Compound & System & Theory & Remark & Result \\
\hline
an N vacancy near the interface of SiO2 on the polar faces of GaN & 5.9 Å into the GaN from interface 2, the N face, (000-1), of GaN against SiO2, at a site bonded to 4 Ga & HSE & one site in one model; this method missed its lab check & vertical charge transition level above the GaN VBM (charge +1 → 0) 3.64 eV; energy gained by relaxing the defect in charge state 0 from the geometry of charge state +1 0.68 eV; vertical charge transition level above the GaN VBM (charge 0 → +1) 2.17 eV; energy gained by relaxing the defect in charge state +1 from the geometry of charge state 0 0.79 eV; mass-weighted displacement ΔQ between charge states +1 and 0 3.4 amu^½ Å \\
interstitial H near the Si3N4/GaN interfaces on both polar faces & Ga-face (0001) GaN/amorphous Si3N4 interface 1, 1.0 Å on the a-Si3N4 side, bonded to 1 N in charge state +1, to 1 Si in charge state -1 & HSE & one site in one model; one charge is only metastable; the defect moves or rebonds away from this site; this method missed its lab check; includes rebonding & vertical charge transition level above the GaN VBM (charge 0 → +1) 1.55 eV; energy gained by relaxing the defect in charge state +1 from the geometry of charge state 0 2.87 eV; mass-weighted displacement ΔQ between charge states +1 and 0 3.3 amu^½ Å \\
missing O atom near the interface of a HfO2 film on GaN(0001) & 3.9 Å deep in a-HfO2 on N-face GaN (000-1), interface 2, 4 Hf neighbours & HSE & one site in one model; one charge is only metastable; the defect moves or rebonds away from this site; a lower structure may be missing; this method missed its lab check; includes rebonding & vertical charge transition level above the GaN VBM (charge +1 → +2) 1.26 eV; mass-weighted displacement ΔQ between charge states +2 and +1 12.2 amu^½ Å \\